Simulation summary

Cd3Zn2SeS3Te [Cm, #8]
functional: Stillinger-Weber (force field)
polycrystalline transverse sound velocity: 2.551 km s⁻¹
θ_D from elastic constants: 290.0 K

GaInF4 [C2/c]
functional: DFT (PBEsol)
polycrystalline transverse sound velocity: 2.033 km s⁻¹
θ_D from elastic constants: 277.7 K

Ta8Al2SiGe [P422, #89]
functional: PET-OMat-S (machine-learned potential)
polycrystalline transverse sound velocity: 2.676 km s⁻¹
θ_D from elastic constants: 346.1 K

Zn5Se3STe [Cm, #8]
functional: Stillinger-Weber (force field)
polycrystalline transverse sound velocity: 2.502 km s⁻¹
θ_D from elastic constants: 291.4 K

RbTlInNbTe4 [I222]
functional: DFT (PBEsol)
polycrystalline transverse sound velocity: 0.957 km s⁻¹
θ_D from elastic constants: 97.47 K

BeCd2HgTe4 [I-42m, #121]
functional: DFT (PBEsol)
polycrystalline transverse sound velocity: 1.691 km s⁻¹
θ_D from elastic constants: 180.3 K

Ba2Cd2Au4ZnAg [C222, #21]
functional: DFT (r2SCAN)
polycrystalline transverse sound velocity: 1.131 km s⁻¹
θ_D from elastic constants: 130.9 K

BaSb2O6 (barium antimonate) [Pbam, #55]
functional: DFT (PBEsol)
polycrystalline transverse sound velocity: 3.356 km s⁻¹
θ_D from elastic constants: 465.0 K

Al4NAs2P [R3m, #160]
functional: hybrid DFT (HSE06)
polycrystalline transverse sound velocity: 3.092 km s⁻¹
θ_D from elastic constants: 388.3 K

LiGaSTe [I212121, #24]
functional: DFT (PBEsol)
polycrystalline transverse sound velocity: 2.086 km s⁻¹
θ_D from elastic constants: 240.5 K

Y2RuCo3 [R-3m, #166]
functional: DFT (PBEsol)
polycrystalline transverse sound velocity: 2.237 km s⁻¹
θ_D from elastic constants: 302.8 K

ordered ScSi0.5Ge0.5 [Amm2, #38]
functional: hybrid DFT (HSE06)
polycrystalline transverse sound velocity: 4.108 km s⁻¹
θ_D from elastic constants: 511.7 K